{"formula": "Al3Ca4Si", "sg": "Pmm2", "case": "H(i) (q = 0) center, 32 atoms per supercell, pure elements as reference", "xc": "HSE", "remark": "doubtful: it includes the strain energy of another functional's geometry", "formation energy [eV]": -0.5}
{"formula": "Li7VN4", "sg": "P42/nmc", "case": "neutral V vacancy, 48-atom cell, from the pure elements", "xc": "DFT-LDA", "remark": "doubtful: it includes the strain energy of another functional's geometry", "formation energy [eV]": 13.0}